V2NiCuO7 (space group #9) | r²SCAN | D_calc 3.859 g/cm³ | average nearest-neighbour interatomic distance 1.736 Å | lattice parameter a 7.622 Å | unit-cell edge length b 7.997 Å | c-axis lattice parameter 10.12 Å | interaxial angle β in the conventional cell 110.4 deg
Ir3Mn3Zr3Si2Ge (space group #44) | HSE | D_calc 10.97 g/cm³ | average nearest-neighbour interatomic distance 2.639 Å | lattice parameter a 4.338 Å | unit-cell edge length b 13.01 Å | c-axis lattice parameter 6.137 Å | Ge–neighbour distance averaged over the 8 closest atoms 2.680 Å
SrCaHfBiO6 (space group Cm) | r²SCAN | D_calc 7.131 g/cm³ | average nearest-neighbour interatomic distance 2.153 Å | lattice parameter a 10.06 Å | unit-cell edge length b 5.894 Å | c-axis lattice parameter 5.855 Å | interaxial angle β in the conventional cell 124.9 deg
PbSnCd2As2Sb2 (space group #5) | r²SCAN | D_calc 6.048 g/cm³ | average nearest-neighbour interatomic distance 2.715 Å | lattice parameter a 9.005 Å | unit-cell edge length b 12.72 Å | c-axis lattice parameter 6.350 Å | interaxial angle β in the conventional cell 134.5 deg